Crystal	Case	Theory	Remark	Thermochemical reaction threshold ΔE(0 K) [eV]
gas-phase DEA channel InCl2(OH2) + e⁻ → InCl2⁻ + H2O	-	r²SCAN-D4//ωB97X-D3(BJ)	not checked against measurements	-2.54
electron-impact dissociative attachment of GeH3(SH) gas forming GeH2(SH) and H⁻	-	ωB97M-V//ωB97X-D3(BJ)	not checked against measurements	2.65
dissociative electron attachment to gas-phase AlS producing Al⁻ and S	-	ωB97M-V//ωB97X-D3(BJ)	not checked against measurements	3.84
gas-phase ion-pair formation e⁻ + Ga(tBu)2 → Ga(tBu)⁺ + tBu⁻ + e⁻	-	B2GP-PLYP-D3(BJ)//ωB97X-D3(BJ)	not checked against measurements	7.94
gas-phase dissociative electron attachment e⁻ + Mo(NtBu)2F2 → Mo(NtBu)F2⁻ + NtBu	-	ωB97M-V//ωB97X-D3(BJ)	not checked against measurements	3.04
electron-induced dipolar dissociation of gaseous HfHF into H⁻ and HfF⁺	-	PBE0-D3(BJ)//ωB97X-D3(BJ)	not checked against measurements	9.19
gas-phase ion-pair formation e⁻ + SiMe2(OH)2 → SiMe(OH)2⁺ + CH3⁻ + e⁻	-	PBE0-D3(BJ)//ωB97X-D3(BJ)	not checked against measurements	10.36
the gas-phase dissociative electron attachment e⁻ + ZnMe(CH2SiMe3) → ZnMe + CH2SiMe3⁻	-	ωB97M-V//ωB97X-D3(BJ)	not checked against measurements	2.34
gas-phase dissociative electron attachment e⁻ + Hf(NEt2) → Hf + NEt2⁻	-	B2GP-PLYP-D3(BJ)//ωB97X-D3(BJ)	not checked against measurements; an atom's spin-orbit lowering may be too small	3.34
gas-phase dissociative ionization e⁻ + GaMe(dmae) → GaMe⁺ + dmae + 2 e⁻	dmae: 2-dimethylaminoethoxo	ωB97M-V//ωB97X-D3(BJ)	not checked against measurements	10.57
gas-phase ion-pair process e⁻ + Al(OH)3 → Al(OH)2⁺ + OH⁻ + e⁻	-	r²SCAN-D4//ωB97X-D3(BJ)	not checked against measurements; a structure keeps a stray imaginary mode	11.09
the gas-phase dissociative electron attachment e⁻ + tBuNHNH2 → CH3C(CH2)(CH3)NHNH2⁻ + H	parent molecule: tert-butylhydrazine	PBE0-D3(BJ)//ωB97X-D3(BJ)	not checked against measurements	3.67
gas-phase EI fragmentation WF5 + e⁻ → [WF4]⁺ + F + 2e⁻	-	r²SCAN-D4//ωB97X-D3(BJ)	not checked against measurements	13.57
gas-phase dissociative ionization e⁻ + Ge(OEt)2 → Ge(OEt)⁺ + OEt + 2 e⁻	-	ωB97M-V//ωB97X-D3(BJ)	not checked against measurements; a structure keeps a stray imaginary mode	10.20
the gas-phase ion-pair formation e⁻ + TaCl3Br2 → TaCl2Br2⁺ + Cl⁻ + e⁻	-	r²SCAN-D4//ωB97X-D3(BJ)	not checked against measurements	7.04
electron-induced dipolar dissociation of gaseous NbOCl3 into O⁻ and NbCl3⁺	-	PBE0-D3(BJ)//ωB97X-D3(BJ)	not checked against measurements	13.93
gas-phase dissociative electron attachment e⁻ + GaMe(OH2) → Ga(OH2)⁻ (as loosely held pieces) + CH3	-	PBE0-D3(BJ)//ωB97X-D3(BJ)	not checked against measurements	2.06
gas-phase EI fragmentation pathway TiH2F + e⁻ → TiH2 + F⁺ + 2e⁻	-	r²SCAN-D4//ωB97X-D3(BJ)	not checked against measurements	23.90
gas-phase EI fragmentation WO2I2 + e⁻ → [WOI2]⁺ + O + 2e⁻	-	CCSD(T)//ωB97X-D3(BJ)	not checked against measurements; some of this molecule's thresholds have a large triples correction	15.16
gas-phase dissociative electron attachment e⁻ + ZrMeF → ZrMe⁻ + F	-	B2GP-PLYP-D3(BJ)//ωB97X-D3(BJ)	not checked against measurements; a ground state's spin is unsure; spin-contaminated	6.12
the gas-phase dissociative ionization e⁻ + GaMeEt → GaMe + C2H5⁺ + 2 e⁻	-	B2GP-PLYP-D3(BJ)//ωB97X-D3(BJ)	not checked against measurements	9.29
the gas-phase dissociative electron attachment e⁻ + AgCl(PH3) → Ag(PH3) + Cl⁻	-	r²SCAN-D4//ωB97X-D3(BJ)	not checked against measurements	0.79
electron-impact dissociative attachment of TaF2Cl2 gas forming TaF2Cl and Cl⁻	-	ωB97M-V//ωB97X-D3(BJ)	not checked against measurements	0.59
the gas-phase dissociative ionization e⁻ + AlMe2(AsH3) → AlMe(AsH3)⁺ + CH3 + 2 e⁻	-	r²SCAN-D4//ωB97X-D3(BJ)	not checked against measurements	8.74
gas-phase dissociative ionization e⁻ + Ti(NEtMe) → Ti⁺ + NEtMe + 2 e⁻	-	r²SCAN-D4//ωB97X-D3(BJ)	not checked against measurements; a ground state's spin is unsure	9.57
the gas-phase ion-pair formation e⁻ + SiF3(NEt2) → SiF3⁻ + NEt2⁺ (rearranged) + e⁻	-	B2GP-PLYP-D3(BJ)//ωB97X-D3(BJ)	not checked against measurements	7.25
gas-phase dissociative electron attachment e⁻ + InMe(SiH3) → InMe⁻ + SiH3	-	PBE0-D3(BJ)//ωB97X-D3(BJ)	not checked against measurements	0.93
gas-phase dissociative ionization e⁻ + SnH3(vinyl) → SnH3⁺ + C2H3 + 2 e⁻	-	ωB97M-V//ωB97X-D3(BJ)	not checked against measurements	10.78
gas-phase EI fragmentation NbF3Cl2 + e⁻ → [NbF2Cl2]⁺ + F + 2e⁻	-	PBE0-D3(BJ)//ωB97X-D3(BJ)	not checked against measurements	12.77
gas-phase dissociative electron attachment e⁻ + SiMeBr3 → SiBr3 + CH3⁻	-	r²SCAN-D4//ωB97X-D3(BJ)	not checked against measurements	3.63
IrI3⁻ formation by electron attachment to gas-phase IrI4 with loss of a neutral iodine atom	-	B2GP-PLYP-D3(BJ)//ωB97X-D3(BJ)	not checked against measurements; a ground state's spin is unsure	-1.22
the gas-phase dissociative electron attachment e⁻ + ZrCpMe2 → ZrCpMe⁻ + CH3	-	B2GP-PLYP-D3(BJ)//ωB97X-D3(BJ)	not checked against measurements; a ground state's spin is unsure	2.56